Calculated properties

[DFT-LDA] Cu6Br5Cl (space group P31m, #157): mean electron mass = 0.18 m_e